Computed values

compound	space group	functional	integrated molar absorption coefficient of the strongest IR line [km/mol per formula unit]	total integrated infrared absorption intensity per unit volume [km/mol per Å³]	fraction of the total IR intensity in the strongest line [%]	maximum phonon frequency ω_max at the Gamma point (no NAC) [cm-1]
HfV4O12	Pbcn	r²SCAN	4124	69.42	19	1087